| formula | symmetry | case | theory | result |
|---|---|---|---|---|
| Sn2Au2PdSb2 (110) surface | C2/m, No. 12 | 11.9 Å film | r²SCAN | average nearest-neighbor distance 2.710 Å; vertical distance between the film's topmost and bottommost nuclei 10.66 Å; minimum atomic pair distance r_min 2.685 Å |
| Sb2SSeTe | Cm | sheet, 1 layer | HSE06+D3 | average nearest-neighbor distance 2.755 Å; height difference Δz between the highest and lowest atoms 7.246 Å; lattice parameter a 4.039 Å; unit-cell edge length b 20.93 Å |
| Y2Fe2CSn2 (010) surface | C2/m, No. 12 | 10.1 Å film | PBEsol | average nearest-neighbor distance 2.174 Å; vertical distance between the film's topmost and bottommost nuclei 8.611 Å; minimum atomic pair distance r_min 1.730 Å |
| SrLaAu3 | Cmcm | (001) surface, 9.1 Å film | r²SCAN | average nearest-neighbor distance 2.929 Å; vertical distance between the film's topmost and bottommost nuclei 7.109 Å; minimum atomic pair distance r_min 2.696 Å |
| InV2 (100) surface | I4/mmm, No. 139 | 6.3 Å film | r²SCAN | average nearest-neighbor distance 2.502 Å; vertical distance between the film's topmost and bottommost nuclei 4.874 Å; minimum atomic pair distance r_min 2.354 Å |
| Sc2Ni2In | P4/mbm | (100) surface, 3.5 Å film | r²SCAN | average nearest-neighbor distance 2.482 Å; vertical distance between the film's topmost and bottommost nuclei 2.389 Å; minimum atomic pair distance r_min 2.463 Å |
| PbIn2F4 | I4/mmm, No. 139 | atomically thin sheet, 1 layer | r2SCAN+rVV10 | average nearest-neighbor distance 2.463 Å; height difference Δz between the highest and lowest atoms 5.848 Å; lattice parameter a 4.034 Å |
| Na2TlPO4 | I-42m | (100) surface, 5.6 Å film | HSE06 | average nearest-neighbor distance 1.864 Å; vertical distance between the film's topmost and bottommost nuclei 4.683 Å; minimum atomic pair distance r_min 1.528 Å |
| ZnCd4Te5 (010) surface | Cm, No. 8 | 9.0 Å film | HSE06 | average nearest-neighbor distance 2.727 Å; vertical distance between the film's topmost and bottommost nuclei 7.414 Å; minimum atomic pair distance r_min 2.607 Å |
| ZnMgSr | - | (001)-oriented slab, about 8 Å thick (on the ordered crystal's own axes), with Ca for the outermost Sr | PBEsol | average nearest-neighbor distance 2.997 Å; height difference Δz between the highest and lowest atoms 5.007 Å; minimum distance d_min from a substitution site to any atom in the rest of the slab 3.292 Å |
| Al2AuZr2 (100) surface | P4/mbm, No. 127 | 9.8 Å film | r²SCAN | average nearest-neighbor distance 2.680 Å; vertical distance between the film's topmost and bottommost nuclei 8.779 Å; minimum atomic pair distance r_min 2.524 Å |
| Pb3TeO4I2 (010) surface | Amm2, No. 38 | 8.6 Å film | HSE06 | average nearest-neighbor distance 2.334 Å; vertical distance between the film's topmost and bottommost nuclei 8.846 Å; minimum atomic pair distance r_min 1.879 Å |
| Nb2Li2Se3S (11-20) surface | P3m1, No. 156 | 6.9 Å film | r²SCAN | average nearest-neighbor distance 2.496 Å; vertical distance between the film's topmost and bottommost nuclei 5.696 Å; minimum atomic pair distance r_min 2.363 Å |
| Ni3Co (100) surface | Imm2, No. 44 | 4.9 Å film | PBEsol | average nearest-neighbor distance 2.368 Å; vertical distance between the film's topmost and bottommost nuclei 3.498 Å; minimum atomic pair distance r_min 2.325 Å |
| Ga2CuAuLa (110) surface | P4/nmm, No. 129 | 8.7 Å film | r²SCAN | average nearest-neighbor distance 2.627 Å; vertical distance between the film's topmost and bottommost nuclei 6.733 Å; minimum atomic pair distance r_min 2.369 Å |
| ZnRu2Y3 (110) surface | P4/mmm, No. 123 | 4.8 Å film | r²SCAN | average nearest-neighbor distance 2.677 Å; vertical distance between the film's topmost and bottommost nuclei 2.755 Å; minimum atomic pair distance r_min 2.596 Å |
| Rh6Ta7 (10-11) surface | R-3m, No. 166 | 13.3 Å film | r²SCAN | average nearest-neighbor distance 2.613 Å; vertical distance between the film's topmost and bottommost nuclei 12.67 Å; minimum atomic pair distance r_min 2.529 Å |
| SnIr2SrSb (100) surface | P4/nmm, No. 129 | 8.8 Å film | r²SCAN | average nearest-neighbor distance 2.733 Å; vertical distance between the film's topmost and bottommost nuclei 7.110 Å; minimum atomic pair distance r_min 2.556 Å |
| PtCoZr4 (100) surface | I422, No. 97 | 6.5 Å film | r²SCAN | average nearest-neighbor distance 2.565 Å; vertical distance between the film's topmost and bottommost nuclei 4.981 Å; minimum atomic pair distance r_min 2.460 Å |
| Al4Ta2Zr (101) surface | I4/mmm, No. 139 | 4.2 Å film | r²SCAN | average nearest-neighbor distance 2.641 Å; vertical distance between the film's topmost and bottommost nuclei 2.403 Å; minimum atomic pair distance r_min 2.523 Å |
| Cu2NiSr (11-20) surface | R-3m, No. 166 | 8.2 Å film | r²SCAN | average nearest-neighbor distance 2.493 Å; vertical distance between the film's topmost and bottommost nuclei 6.420 Å; minimum atomic pair distance r_min 2.333 Å |
| AlWTi2 (110) surface | P4/mmm, No. 123 | 4.6 Å film | r²SCAN | average nearest-neighbor distance 2.637 Å; vertical distance between the film's topmost and bottommost nuclei 2.269 Å; minimum atomic pair distance r_min 2.585 Å |
| Zn4Zr5Sc (110) surface | P4/mmm, No. 123 | 4.6 Å film | r²SCAN | average nearest-neighbor distance 2.826 Å; vertical distance between the film's topmost and bottommost nuclei 2.614 Å; minimum atomic pair distance r_min 2.768 Å |
| Hf2Mo3Si4 | P21/c | (010) surface, 13.4 Å film | r²SCAN | average nearest-neighbor distance 2.515 Å; vertical distance between the film's topmost and bottommost nuclei 11.91 Å; minimum atomic pair distance r_min 2.376 Å |